First-principles data

- CoNiSi [#62]: PBEsol+SOC density of states within about 0.4 eV of the Fermi energy 0.792 states/eV per atom
- BaGa [#139], Sn incorporated on the Ga sublattice (Sn_Ga), 25% Sn-doped: optPBE-vdW (remark: doubtful: the cells may differ in a second way, such as a distortion that only some of them made, so their differences needn't come from the stated change) density of states within about 0.4 eV of the Fermi energy 0.709 states/eV per atom
- Mg12PdIn3 [#123], Ca incorporated on the Mg sublattice (Ca_Mg) (site 1 of 5), 8.33% Ca-doped: LDA density of states within about 0.4 eV of the Fermi energy 0.429 states/eV per atom
- SrMgZn [#157], neutral Mg vacancy defect (Vac_Mg), cell size N_atoms = 27: r2SCAN density of states within about 0.4 eV of the Fermi energy 0.737 states/eV per atom
- Co3SiGe [Cm]: PBEsol density of states within about 0.4 eV of the Fermi energy 0.583 states/eV per atom, excess enthalpy over a mechanical mixture of P-3m1 Co3Si2 and P-3m1 Co3Ge2 14.04 meV atom⁻¹
- TaIr [P4/mmm], neutral H interstitial, 32-atom cell: PBEsol density of states within about 0.4 eV of the Fermi energy 0.704 states/eV per atom
- Hf3Co2Ni2Si5 [#25], neutral interstitial H (H_i), cell size N_atoms = 24: AM05 density of states within about 0.4 eV of the Fermi energy 0.485 states/eV per atom
- ScSbS2 [C2/c]: r2SCAN density of states within about 0.4 eV of the Fermi energy 0.152 states/eV per atom, largest normal-mode wavenumber at the simulation cell's Brillouin-zone center 355.9 cm^-1
- Y6ZrO12 [#148], neutral Y vacancy defect (Vac_Y), cell size N_atoms = 38: HSE06 density of states within about 0.4 eV of the Fermi energy 0.494 states/eV per atom
- SrMg4La5 [#123], Zr incorporated on the La sublattice (Zr_La) (8-fold site), sublattice concentration 1/20: PBEsol density of states within about 0.4 eV of the Fermi energy 1.146 states/eV per atom
- ZrCoSi [#62], Ge incorporated on the Si sublattice (Ge_Si), 12.5% Ge-doped: r2SCAN density of states within about 0.4 eV of the Fermi energy 0.656 states/eV per atom
- Hf3Zr2S8Te2 [P-3m1]: rVV10 density of states within about 0.4 eV of the Fermi energy 0.271 states/eV per atom
- Fe13Ge3 [#221], Pt incorporated on the Fe sublattice (Pt_Fe) (site 1 of 4), sublattice concentration 1/26: WC density of states within about 0.4 eV of the Fermi energy 0.989 states/eV per atom, spin polarization near E_F -0.21 %, net spin magnetisation per cell 45.79 μB, highest spin moment of any atom 2.373 μB
- TiPo [P63/mmc], (11-20) surface, 7.4 Å film: PBEsol density of states within about 0.4 eV of the Fermi energy 1.088 states/eV per atom
- Mg2AgGa8 [#65]: r2SCAN density of states within about 0.4 eV of the Fermi energy 0.330 states/eV per atom
- Al8C3N4 [#166], Si incorporated on the Al sublattice (Si_Al) (next to 3 C), 3.12% Si-doped: HSE06 density of states within about 0.4 eV of the Fermi energy 0.033 states/eV per atom
- Ba2LaHfO6 [#12], Nb incorporated on the Hf sublattice (Nb_Hf), sublattice concentration 1/4: optB88-vdW density of states within about 0.4 eV of the Fermi energy 0.854 states/eV per atom
- AgCu [#166], Cd incorporated on the Ag sublattice (Cd_Ag) (site 3 of 3), 20% Cd-doped: r²SCAN+SOC density of states within about 0.4 eV of the Fermi energy 0.275 states/eV per atom
- W2MoN3 [C2]: r²SCAN+SOC density of states within about 0.4 eV of the Fermi energy 0.536 states/eV per atom
- PtPd12In3 [#123], Ag incorporated on the In sublattice (Ag_In) (site 1 of 2), sublattice concentration 1/6: mBEEF density of states within about 0.4 eV of the Fermi energy 0.947 states/eV per atom
- Cu2HgSnSTe3 [#8]: PBEsol density of states within about 0.4 eV of the Fermi energy 0.157 states/eV per atom
- MgCu4Bi [#216], Sn incorporated on the Bi sublattice (Sn_Bi), 25% Sn-doped: HISS density of states within about 0.4 eV of the Fermi energy 0.250 states/eV per atom
- Ca3LaAl8 [#160], neutral Al vacancy defect (Vac_Al) (site 2 of 4), cell size N_atoms = 48: r2SCAN density of states within about 0.4 eV of the Fermi energy 0.483 states/eV per atom
- Pt4Pd3Sb [#12]: MS-B86bl density of states within about 0.4 eV of the Fermi energy 0.996 states/eV per atom